* Hf(OH)3-NH2 + H3O⁺ acid hydrolysis reaction (aq, Hf–N cleavage, cluster model of oxidized Hf nitride surface), explicit solvation by 3 extra waters, 1 molar etchant, hydrolytic mechanism: ωB97M-V/C-PCM//B3LYP-D4 (remark: this method missed its lab check; the metal has fewer neighbors than in many solids, so may react far more easily than its film; the metal may hold too few waters; ωB97M-V's barriers on metals are below measured ones) Gibbs free energy barrier at 25 °C (largest rise from the reactants or any preceding minimum) 69.6 kJ mol⁻¹, common logarithm of the transition-state theory (TST) rate per bond per second in 1 molar etchant at 25 °C 0.6
* reaction of Si(NH2)3-NHSiF3 (SiN cluster model) with liquid water to break the Si-N bond, +3 explicit H2O, pure H2O, associative: ωB97M-V/C-PCM//B3LYP-D4 (remark: this method missed its lab check; probably overstates the barrier, as another protonated group would leave first; ωB97M-V's Si-N barriers are far below those from measured etch rates) Gibbs energy of activation at 25 °C taken as the largest increase from the reactants or any preceding minimum on or off the reaction path 87.5 kJ mol⁻¹, log10 of the per-bond transition state theory rate in s⁻¹ at 25 °C in pure H2O -2.5
* aqueous etch step in which F⁻ breaks the Si-O bond of SiH3-OH, associative pathway, 3 additional explicit waters, etchant concentration 1 mol/L: DLPNO-CCSD(T)/CBS//B3LYP-D4 plus ωB97M-V/SMD solvation (remark: this method missed its lab check; rough, as its top isn't a saddle) Gibbs free energy barrier at 25 °C (largest rise from the reactants or any preceding minimum) 83.7 kJ mol⁻¹, common logarithm of the transition-state theory (TST) rate per bond per second in 1 molar etchant at 25 °C -1.9
* the aqueous cleavage of the Si-O bond of Si(OH)3-OSi(OSiH3)3 (a cluster model of SiO2) by HF, 3 further explicit waters, etchant at 1 mol/L, associative path: PBE0-D3(BJ)/SMD//B3LYP-D4 (remark: this method missed its lab check) Gibbs free energy barrier at 25 °C (largest rise from the reactants or any preceding minimum) 63.0 kJ mol⁻¹, common logarithm of the transition-state theory (TST) rate per bond per second in 1 molar etchant at 25 °C 1.8